KNdO2 in R-3m | MACE-MPA-0 (machine-learned potential) | heat of formation -2.75 eV/atom
Na4MgCdCl8 in P2/m | TPSS (remark: doubtful: it includes the strain energy of another functional's geometry) | heat of formation -1.71 eV/atom
GaO3Sc in Cm | MACE-MPA-0+D3(BJ) (machine-learned potential) | heat of formation -2.84 eV/atom
CdSbS2Cl in Pnma | GGA-PBEsol (remark: doubtful: it includes the strain energy of another functional's geometry) | heat of formation -0.62 eV/atom
HfTiS4 in Pc | GGA-PBE | heat of formation -1.25 eV/atom
GaTe2Tl in I4/mcm | PET-MAD-S 1.6 (machine-learned potential) | heat of formation -0.48 eV/atom
Al4C5Hf2 in R-3m | GGA-PBEsol | heat of formation -0.43 eV/atom
ordered SiSe1.5S0.5 in P1 | PET-MAD-S 1.6+D3(BJ) (machine-learned potential) | heat of formation -0.58 eV/atom